rSCAN predicts that rock-salt yttrium arsenide (space group Fm-3m) (remark: without LO-TO splitting) has an ω_max(Γ) of 177 cm-1.

PBE+D3(BJ) predicts that InGa3Te2Se2 (space group P3m1) (-2% uniaxial strain along [0001]) has a lattice constant a of 4.008 Å, a unit-cell parameter c of 16.02 Å, a ρ_calc of 5.491 g cm⁻³, a mean NN distance of 2.571 Å, a smallest first-neighbour distance of gallium of 2.438 Å and a longest center-to-vertex distance in the Ga coordination polyhedron of 2.649 Å.

DFT (r2SCAN) predicts that CoCdSb2S2 (space group Pm) has an electronic DOS in a window of about ±0.2 eV centered on the Fermi energy of 0.175 states/eV per atom.

r2SCAN+rVV10 predicts that monoclinic Mo3VSe4Te4 (space group Cm) (+1% [100] uniaxial strain) has a mean atomic volume of 23 Å³/atom.

PET-OMAD-S (machine-learned potential) predicts that an atomically thin sheet of titanium disulfide (TiS2) (remark: without LO-TO splitting) has an ω_max(Γ) of 370 cm-1.

DFT-PBEsol predicts that trigonal Cu2SnF6 (space group P-31m) has a net magnetization of 0.0 Bohr magnetons per atom.

DFT-PBE predicts that rhombohedral ScNaF4 (space group R-3m) (+2.4% [0001] uniaxial strain) has a strain energy E_s of 1.073 meV atom⁻¹ and a uniaxial stress σ (positive in tension) of 1.618 GPa.

optB88-vdW gives trigonal In2AsSb (space group P3m1) (pressurized to 4.5 GPa) (remark: without LO-TO splitting) an ω_max(Γ) of 217 cm-1.

DFT-PBE gives FePtPd2 (space group Fm-3m) an electronic DOS in a window of about ±0.2 eV centered on the Fermi energy of 0.760 states/eV per atom, an average v_F of 3.033 10⁵ m/s, a spin polarization around the Fermi energy of -25.98 % and a largest on-site spin moment of 3.358 Bohr magnetons.

HSE06@PBE gives monoclinic PtPdSe3S (space group P21) a computed electronic band gap of 1.0 eV.

PBE+D3(BJ) gives hexagonal WMoO4 (space group P-6m2) (-2% (0001) biaxial strain) an electron effective mass m* of 0.67 m0.

PET-OMAD-S (machine-learned potential) gives orthorhombic NbAl (space group Cmmm) a lowest q = 0 optical phonon frequency ν_opt (minus sign if imaginary) of 200.5 cm-1.

PBE0@PBE gives Zn4S3Se (space group Pm) a computed electronic band gap of 3.8 eV.

DFT (r2SCAN) predicts that tetragonal Cu15Al4 (space group P4/mmm) ((001) in-plane biaxial strain of +4.5%, no out-of-plane cell relaxation) has an electronic DOS in a window of about ±0.4 eV centered on the Fermi energy of 0.307 states/eV per atom, a strain energy E_s of 42.28 meV atom⁻¹ and an average in-plane stress (σ_xx + σ_yy)/2 (tensile > 0) of 10.78 GPa.

DFT-PBE predicts that Ge (space group Im-3m) (at 0.5 GPa) has a lattice constant a of 3.369 Å, a ρ_calc of 6.310 g cm⁻³, a mean NN distance of 2.917 Å and a Ge-site bond length averaged over the 8 nearest neighbours of 2.917 Å. When Ge (α, Fd-3m) at ambient pressure is measured, the density is 5.32 g/cm³.

DFT (LDA) predicts that orthorhombic BaFe2Se3 (space group Cmcm) has an electronic DOS in a window of about ±0.4 eV centered on the Fermi energy of 0.677 states/eV per atom.